Calculated properties

GGA-PBEsol gives cubic ZnS (-0.75% [111] uniaxial strain) a transverse speed of sound in a polycrystal of 2.854 km/s and an elastic Debye temperature of 355.7 K. In the lab, unstrained ZnS (sphalerite, F-43m) shows a transverse speed of sound of 2.56 km/s. In the lab, unstrained ZnS (zincblende, F-43m) shows a Debye temperature of 315 K.